Computed values

With PBE0-D3(BJ)//ωB97X-D3(BJ), we obtain for the gas-phase dissociation Bi(OMe)2 → Bi(OMe) + OCH3 (remark: not checked against measurements) a bond dissociation energy at 0 K of 2.06 eV.

With B2GP-PLYP-D3(BJ)//ωB97X-D3(BJ), we obtain for the gas-phase ion-pair formation e⁻ + AlH(NEt2) → Al(NEt2)⁺ + H⁻ + e⁻ (remark: not checked against measurements) an E_th (thermochemical, 0 K) of 8.80 eV.

Calculations on tetragonal lanthanum indium germanide La2InGe2 in P4/mbm (crystal structure from r2SCAN) with r²SCAN with spin–orbit coupling + Boltzmann transport with a constant relaxation time (remark: the same calculation in r2SCAN missed its lab check on Hall coefficients for a constant mean free path; the mean Hall coefficient's sign depends on the scattering that is assumed; so anisotropic that a polycrystal's value can lie far from the mean) yield an ordinary Hall coefficient for B ∥ a and ω_cτ ≪ 1 at 295 K (R_H < 0 for electrons) of -3.55 ×10⁻¹⁰ m³/C, an initial slope dρ_H/dB of the ordinary Hall resistivity at 295 K for B ∥ c (negative if electron-like) of 5.28 ×10⁻¹⁰ m³/C and a direction-averaged ordinary low-field Hall coefficient R_H at 295 K (negative for electrons) of -0.607 ×10⁻¹⁰ m³/C.

With ωB97M-V//ωB97X-D3(BJ), we obtain for the gas-phase dissociation Zn(NCO)⁺ → Zn⁺ + NCO (remark: not checked against measurements) an energy change on dissociation at 0 K of 2.44 eV.

With r²SCAN + T-matrix and Boltzmann transport, we obtain for Au replacing Zn in B4 zinc monoxide (defect charge -1, Au in a relaxed off-site position, scattering by free carriers excluded, 1e20 defects per cm³) (remark: this method missed its lab check on dopants that give free carriers; the defect's scattering is probably a little low; the longest shear waves are probably too slow) an avg. phonon-defect scattering rate (ΔIFC only, f = 0.5 THz) of 0.054 ns⁻¹ and an avg. phonon-defect scattering rate (ΔIFC only, f = 1 THz) of 0.78 ns⁻¹.

With r²SCAN with HSE06 band edges, we obtain for interstitial As in ferroelectric orthorhombic hafnium(IV) oxide (remark: a lower state may be missing; the guest may have taken a host atom's site) a lower end of the stable charge-state range of -3 e.

Calculations on the gas-phase ion-pair formation e⁻ + TaCl4(NC4H8) → TaCl3(NC4H8)⁺ + Cl⁻ + e⁻ (ligand: pyrrolidino) with PBE0-D3(BJ)//ωB97X-D3(BJ) (remark: not checked against measurements) yield an E_th (thermochemical, 0 K) of 6.59 eV.

With HSE, we obtain for V_O in amorphous In-Zn-O (In:Zn = 1:3 at. ratio) (153-atom model no. 3) (remark: a learned potential made the glass; not checked against measurements; the RPA puts such levels lower in energy) a trap depth below E_C of the (+2/0) level, with the energetically preferred site taken for each charge of -0.47 eV.

With r²SCAN with semicore states, we obtain for an O atom (bonded to 2 In, 1 Ga and 1 Zn at 1.97 to 2.27 Å) in In-Ga-Zn oxide (amorphous, 3:1:1 metal atomic ratio) (defect-free, melt-quenched sample 1) (remark: such values missed their lab check; a learned potential made the glass) a NQCC C_Q for ¹⁷O of 1.10 MHz.

With r²SCAN+rVV10, we obtain for HfI4 on clean Cu(111) (coverage 1.14 × 10¹⁴ cm⁻², molecular state) an E_def(surface) of 0.26 eV, an E_def(adsorbate) of 2.65 eV, an interaction term of the adsorption energy, with adsorbate and surface in their deformed geometries of -5.67 eV, a ΔE_c,nl on adsorption (nonlocal dispersion term) of -1.09 eV, a ΔZPVE upon adsorption of 0.00 eV and an ω_max of the adsorbate (harmonic) of 159 1/cm.

With RPBE//rev-vdW-DF2, we obtain for the reaction TaI5* + AlH2* → TaI4* + AlH2I* on Al-terminated Al3Ta(110) (remark: a lower minimum lies just before the saddle; further bonds break past the saddle) an activation barrier from reactants adsorbed at infinite separation of 0.18 eV.

Calculations on the reaction Mo((CH3)3CN)2(N(CH3)2)2* + O* → Mo(CH3C(CH2)(CH3)N)((CH3)3CN)(N(CH3)2)2* + OH* on Mo(111) with harmonic transition-state theory on r²SCAN+rVV10//rev-vdW-DF2 (remark: the same calculation in rev-vdW-DF2 missed its lab check on barriers) yield a log₁₀(k_1/s⁻¹), forward step, per site with θ = 1 for each adsorbed reactant, T = 200 °C of 5.4, a log₁₀(k_1/s⁻¹), forward step, per site with θ = 1 for each adsorbed reactant, T = 300 °C of 6.7, a log₁₀(k_1/s⁻¹), forward step, per site with θ = 1 for each adsorbed reactant, T = 400 °C of 7.6 and a lg(k_rev/s⁻¹) at 300 °C, site-normalised, unit coverages of 8.6.

With rev-vdW-DF2//r²SCAN+rVV10, we obtain for the reaction O-H* + HfCp(NMe2)3 → O-Hf(C5H5)(NMe2)2* + HNMe2 (HfCp(NMe2)3 = (cyclopentadienyl)tris(dimethylamido)hafnium) at a full inhibitor layer of benzotriazole (bound by benzotriazole + OH* → C6H4N3* + H2O; 2.1 per nm²), less one molecule per cell, on amorphous SiO2 with 4.1×10¹⁴ OH/cm² (surface cell area 1.45 nm²) (remark: not checked against measurements; one patch of a glass that a learned potential made; the reference layer relaxed to a lower form; the slab has a lower form) a reaction energy with the products still adsorbed, referenced to the separated reactants of -1.41 eV and an energy of the separated products relative to the separated reactants of -1.26 eV.

With transition-state theory on rev-vdW-DF2//r²SCAN+rVV10, we obtain for the reaction RuCp2 → C10H9Ru* + H* (by C-H scission; RuCp2 = bis(cyclopentadienyl)ruthenium) on amorphous WO3 with 4.1 OH/nm² (model of the native oxide on W) (1.46 nm² supercell, gas pressure 10 Pa) (remark: this method missed its lab check on sticking probabilities; one patch of a glass that a learned potential made; the product can fall back, so it assumes a further step that takes 1 s; with estimated vibrations) a log10 of the net rate per site in s⁻¹ at 150 °C, ignoring competing reactions of -17.2, a log10 of the net rate per site in s⁻¹ at 250 °C, ignoring competing reactions of -16.4, a log10 of the net rate per site in s⁻¹ at 350 °C, ignoring competing reactions of -15.8 and a log10 of the net rate per site in s⁻¹ at 450 °C, ignoring competing reactions of -15.4.

Calculations on the aqueous cleavage of the Si-O bond of Si(CH3)3-OSi(OH)3 (a cluster model of a silylated oxide or low-k film) by water (helped by H2SO4) (microsolvated by 3 additional H2O, c(preassociated etchant) = 1 mol/L, direct path without an adduct) with B3LYP-D4/C-PCM (remark: this method missed its lab check) yield a Gibbs free energy rise ΔG (25 °C, between the two barrier-defining points of ωB97M-V) of 84.6 kJ mol⁻¹.

With B2GP-PLYP-D3(BJ)//ωB97X-D3(BJ), we obtain for the gas-phase ion-pair formation e⁻ + CuCl(py) → Cu(py)⁺ + Cl⁻ + e⁻ (py: pyridine) (remark: not checked against measurements) an E_th (thermochemical, 0 K) of 6.93 eV.